Computed values

| Crystal | Case | Method | Remark | Result |
|---|---|---|---|---|
| a free-standing (100) film of 8 cation layers cut from anatase (I41/amd) TiO2 | 2×1 cell, with 4 HCl taken up on each face per 72 Å² cell | r²SCAN+rVV10 | the same calculation in HSE06 missed its lab check; sensitive to the arrangement of H; the k-mesh can miss a band edge | E_vac − E_VBM(bulk) averaged over both surfaces 8.46 eV |
| substrate-free Hf0.5Zr0.5O2 film 6 cation layers thick, cut parallel to the (100) plane of the monoclinic P21/c crystal | Hf and Zr in alternate planes, with 2 × (O added as a peroxide) on each face per 27 Å² cell | HSE06 on r²SCAN+rVV10 geometries | not checked against measurements; the k-mesh can miss a band edge | two-surface average ionization energy (IE) 8.76 eV; χ (mean of both faces) 4.56 eV; calculated energy band gap (counting any surface states) 4.2 eV |
| free-standing (111) slab of cubic (Fm-3m) ZrO2 with 5 cation layers | at -3% biaxial strain, bare, held to its symmetry | one-shot HSE06 on r²SCAN+rVV10 orbitals and geometries | not checked against measurements; keeps its phase only while its symmetry is held; the k-mesh can miss a band edge | two-surface average ionization energy (IE) 8.23 eV; χ (mean of both faces) 2.88 eV; calculated energy band gap (counting any surface states) 5.3 eV |
| freestanding (101)-oriented tetragonal HfO2 (P42/nmc) thin film with a thickness of 5 cation layers | indexed on a 3.6 × 3.6 × 5.2 Å cell, with 3 HCl taken up on each face per 45 Å² cell | r²SCAN+rVV10 | the same calculation in HSE06 missed its lab check; it may have no barrier to the lower form; some molecules are loosely bound and turn easily; sensitive to the arrangement of H; only metastable; the k-mesh can miss a band edge | E_vac − E_VBM(bulk) averaged over both surfaces 8.52 eV |